DFT results

| crystal | symmetry | system | functional | remark | defect formation energy [eV] |
|---|---|---|---|---|---|
| Y2Hf2O7 | C2/m | neutral O vacancy (2-fold site), 33-atom cell, from the pure elements | DFT (r2SCAN) | doubtful: it includes the strain energy of another functional's geometry | 6.61 |
| In2N3Sc | Cmc21 | point defect V_N (q = 0) (site 1 of 3), 24-atom cell, μ_i = μ_i(pure element) | PET-OMat-S (machine-learned potential) | - | 1.92 |